Computed values

4 layers of GaS stacked AbbA BccB CbbC BccB (anion sites in capitals) (registry given bottom first, anions in caps) was studied in LDA (remark: not checked against measurements), where its lattice constant (fixed at the monolayer value) equals 3.532 Å, its electrostatic potential step Δφ across the slab (vacuum above minus below) equals -22.9 mV and its out-of-plane dipole moment per unit area P_2D (positive upward) equals -0.203 pC/m. Within optB86b-vdW, a bilayer of ZrSSe (Se-Zr-S from the bottom) on ZrSSe (S-Zr-Se from the bottom) sliding from AbC AbC to AbC BcA stacking (registry given bottom first, anions in caps) (remark: not checked against measurements) is found to have a lattice constant (fixed at the monolayer value) of 3.708 Å. Within LDA, a bilayer of MoSiGeN4 (N-Ge-N-Mo-N-Si-N from the bottom) on MoSi2N4 sliding from AbBcBbA BaAcAaB to AbBcBbA CbBaBbC stacking (sites labeled bottom to top, uppercase for anions and lowercase for cations, strained to the same lattice parameter) (remark: not checked against measurements) is found to have an a of 2.902 Å, a change in the electrostatic potential rise from the vacuum below to the vacuum above of -99.3 mV, a magnitude of ΔP_2D/2 on switching (out-of-plane dipole per unit area) of 0.440 pC/m, a sliding barrier (out of AbBcBbA BaAcAaB stacking) of 38.74 meV per unit cell, a sliding barrier per area (out of AbBcBbA BaAcAaB stacking) of 5.313 meV/Å² and a sliding barrier (out of AbBcBbA CbBaBbC stacking) of 0.34 meV per unit cell. a bilayer of GaSe-type GaInSe2 (Se-In-Ga-Se from the bottom) on ZrSe2 sliding from AbC AccA to AbC BaaB stacking (sites labeled bottom to top, uppercase for anions and lowercase for cations, strained to the same lattice parameter) was studied in optB86b-vdW (remark: not checked against measurements), where its a equals 3.826 Å, its change in the electrostatic potential rise from the vacuum below to the vacuum above equals -84.9 mV and its magnitude of ΔP_2D/2 on switching (out-of-plane dipole per unit area) equals 0.376 pC/m.